First-principles data

At the PBEsol level, PbSn4S5 (I4/mmm) (+1.6% biaxial strain in the (001) plane, other dimensions held) shows an average nearest-neighbour interatomic distance of 2.851 Å, a shortest center-to-vertex distance in the S coordination polyhedron of 2.825 Å and a longest S–X distance (X = first-shell neighbor) of 2.954 Å. At the PBEsol level, InGa2N2As (P3m1) ((11-20) biaxial strain, ε∥ = -3%, ε⊥ = 0) shows an average nearest-neighbour interatomic distance of 2.050 Å, a shortest center-to-vertex distance in the In coordination polyhedron of 2.126 Å and a longest In–X distance (X = first-shell neighbor) of 2.141 Å. According to LDA, ordered Cd0.25Zn0.75O (C2/m) (with the lattice vectors of MgZn3O4) has an average nearest-neighbour interatomic distance of 2.048 Å and an avg. NN distance at the Cd site (6 neighbors) of 2.205 Å. At the PBE level, calcium fluoride (CaF2) (Pmc21) ([100]–[010] shear strain: +1.12%) shows an average nearest-neighbour interatomic distance of 2.284 Å, a shortest center-to-vertex distance in the Ca coordination polyhedron of 2.220 Å and a longest Ca–X distance (X = first-shell neighbor) of 2.443 Å. At the PBE level, titanium orthosilicate (TiSiO4) (I-4) (with the lattice vectors of GeSiO4) shows an average nearest-neighbour interatomic distance of 1.661 Å and an avg. NN distance at the Ti site (4 neighbors) of 1.809 Å. At the r²SCAN level, B3AlP2Sb2 (Amm2) ([100]–[010] shear strain: +5.4%) shows an average nearest-neighbour interatomic distance of 2.130 Å, a shortest center-to-vertex distance in the Al coordination polyhedron of 2.302 Å and a longest Al–X distance (X = first-shell neighbor) of 2.515 Å. At the PBEsol level, FeCo7 (P4/mmm) (-1.5% axial strain along [100] at fixed cross-section) shows an average nearest-neighbour interatomic distance of 2.427 Å, a shortest center-to-vertex distance in the Fe coordination polyhedron of 2.436 Å and a longest Fe–X distance (X = first-shell neighbor) of 2.477 Å. At the PBE level, ordered Sn0.5Ge0.5O2 (Cmmm) ([010]–[001] shear strain: +2.25%) shows an average nearest-neighbour interatomic distance of 1.945 Å, a shortest center-to-vertex distance in the O coordination polyhedron of 1.909 Å and a longest O–X distance (X = first-shell neighbor) of 2.108 Å.